{"compound": "periclase (MgO)", "system": "Ba replacing Mg (Ba_Mg), neutral defects at 1e20 cm⁻³", "method": "HSE06 (partly with r²SCAN force constants) + T-matrix and Boltzmann transport", "remark": "the same calculation in r2SCAN missed its lab check", "κ_L (300 K, defect mass perturbation only) [W/m-K]": 43.7, "lattice thermal conductivity κ_L at room temperature including only the force-constant perturbation of the defect [W/m-K]": 36.8}
{"compound": "4H-SiC", "space_group": "P63mc", "system": "F in an interstitial position (F_i), 4H, q = -1, n_def = 1×10²⁰ cm⁻³, without phonon-carrier scattering, isotropic average", "method": "PBEsol (partly with r²SCAN force constants) + T-matrix and Boltzmann transport", "remark": "the same calculation in r2SCAN missed its lab check on dopants that give free carriers; the defect's scattering is probably a little low; from a small supercell, whose images affect the defect strongly", "lattice thermal conductivity κ_L at room temperature for a boundary mean free path of 20 nm [W/m-K]": 27.1, "lattice thermal conductivity κ_L at room temperature for a boundary mean free path of 100 nm [W/m-K]": 66.1, "lattice thermal conductivity κ_L at room temperature for a boundary mean free path of 1000 nm [W/m-K]": 148}
{"compound": "diamond cubic Si", "space_group": "Fd-3m", "system": "substitutional Cr dopant (Cr_Si), neutral charge state, spin moment 2 μ_B, defect density 1×10²⁰ cm⁻³", "method": "HSE06 (partly with r²SCAN force constants) + T-matrix and Boltzmann transport", "remark": "the same calculation in r2SCAN missed its lab check; leaves out scattering by the defect's spin or reorientation; from a small supercell, whose images affect the defect strongly", "κ_L (300 K, defect mass perturbation only) [W/m-K]": 138, "lattice thermal conductivity κ_L at room temperature including only the force-constant perturbation of the defect [W/m-K]": 90.8}
{"compound": "alpha-Al2O3", "system": "Cd replacing Al (Cd_Al), charge state -1, free-carrier scattering neglected, defect concentration 1 × 10²⁰ cm⁻³, directionally averaged", "method": "HSE06 (partly with r²SCAN force constants) + T-matrix and Boltzmann transport", "remark": "the same calculation in r2SCAN missed its lab check on dopants that give free carriers; the defect's scattering is probably a little low; may not be converged in the phonon mesh", "lattice thermal conductivity κ_L at room temperature including only the force-constant perturbation of the defect [W/m-K]": 32.0}